First-principles data

an O vacancy decorated with H and F near the interface of amorphous Al₂O₃ on amorphous InGaZnO₄ (0.7 Å into the amorphous InGaZnO4 from interface 2) was studied in DFT-HSE06 (remark: one site in one model; a lower structure may be missing; an unsure charge correction; not checked against measurements), where its passivation reaction energy (negative if exothermic) exchanging atoms with H2 molecules and F2 molecules (Fermi level at mid-gap of amorphous InGaZnO4) equals -5.82 eV and its passivation reaction energy (negative if exothermic) from HF (Fermi level at mid-gap of amorphous InGaZnO4) equals -2.91 eV.